{"compound": "Zr5Ge4", "space_group": "Pnma", "system": "(010) surface", "method": "r²SCAN", "surface formation energy [J/m^2]": 1.5}
{"compound": "calcium scandium oxide CaSc₂O", "space_group": "R3̄m", "system": "(011̄5) slab", "method": "r²SCAN", "surface formation energy [J/m^2]": 0.7}
{"compound": "vanadium copper antimonide V₂Cu₃Sb₄", "space_group": "P6₃/mmc", "system": "(213̄0) slab", "method": "r²SCAN", "surface formation energy [J/m^2]": 0.9}
{"compound": "barium copper oxide BaCu₂O₂", "space_group": "I4₁/amd", "system": "(100) slab", "method": "GGA-PBEsol", "remark": "may be polar", "surface formation energy [J/m^2]": 0.8}
{"compound": "F₇OPSn", "space_group": "Pbca", "system": "(101) slab", "method": "r²SCAN+rVV10", "surface formation energy [J/m^2]": 0.2}
{"compound": "cadmium beryllium telluride CdBeTe₂", "space_group": "Pna2₁", "system": "(210) slab", "method": "r²SCAN+rVV10", "surface formation energy [J/m^2]": 0.4}
{"compound": "CuPS", "space_group": "Pnma", "system": "(100) slab", "method": "r²SCAN", "surface formation energy [J/m^2]": 0.5}
{"compound": "Y4Si3", "space_group": "I-43d", "system": "(100) surface", "method": "r²SCAN", "surface formation energy [J/m^2]": 1.3}
{"compound": "Cs2K7", "space_group": "R-3m", "system": "(01-12) surface", "method": "r²SCAN", "surface formation energy [J/m^2]": 0.1}
{"compound": "thorium hafnium nitride ThHf₄N₆", "space_group": "Cmcm", "system": "(001) slab", "method": "r²SCAN", "surface formation energy [J/m^2]": 1.9}
{"compound": "Ni-Au-Al compound Ni₂AuAl", "space_group": "P4/mmm", "system": "(212) slab, spin-restricted", "method": "r²SCAN", "surface formation energy [J/m^2]": 1.9}
{"compound": "chalcopyrite CuGaS₂", "space_group": "I4̄2d", "system": "(101) slab", "method": "r²SCAN", "surface formation energy [J/m^2]": 0.6}
{"compound": "zirconium copper oxide Zr₄CuO₂", "space_group": "Cmcm", "system": "(010) slab", "method": "r²SCAN", "surface formation energy [J/m^2]": 1.7}
{"compound": "Ca-Au-Bi compound Ca₂Au₂Bi", "space_group": "P4/mbm", "system": "(211) slab", "method": "r²SCAN+rVV10", "surface formation energy [J/m^2]": 0.8}
{"compound": "NiRh3", "space_group": "P63/mmc", "system": "(20-21) surface", "method": "r²SCAN", "surface formation energy [J/m^2]": 2.3}
{"compound": "strontium hafnium sulfide Sr₂HfS₄", "space_group": "Pbam", "system": "(021) slab", "method": "r²SCAN", "surface formation energy [J/m^2]": 0.5}
{"compound": "Sc-Fe-Al compound Sc₃Fe₈Al", "space_group": "R3m", "system": "(011̄2) slab", "method": "r²SCAN", "surface formation energy [J/m^2]": 2.2}
{"compound": "CuAl2-type NiZr₂", "system": "(100) slab, spin-restricted", "method": "r²SCAN", "surface formation energy [J/m^2]": 2.0}
{"compound": "TlSr8Al11O24Se2", "space_group": "P-4", "system": "(110) surface", "method": "r²SCAN", "remark": "may be polar", "surface formation energy [J/m^2]": 1.2}
{"compound": "lanthanum silver oxide La₄AgO₇", "space_group": "P1̄", "system": "(121) slab", "method": "r²SCAN", "surface formation energy [J/m^2]": 0.8}
{"compound": "Cs2Sb3Te6", "space_group": "C2/m", "system": "(111) surface", "method": "r²SCAN+rVV10", "surface formation energy [J/m^2]": 0.2}
{"compound": "Ag₈S₈Sn₃Te₄V", "space_group": "Fmm2", "system": "(111) slab", "method": "r²SCAN+rVV10", "remark": "perhaps lowered by a distortion", "surface formation energy [J/m^2]": 0.5}
{"compound": "Ca₅Ge₂N₆", "space_group": "C2/c", "system": "(110) slab", "method": "r²SCAN+rVV10", "surface formation energy [J/m^2]": 1.2}
{"compound": "vanadium ruthenium silicide V₃Ru₄Si", "space_group": "R3̄m", "system": "(0001) slab", "method": "r²SCAN", "surface formation energy [J/m^2]": 2.5}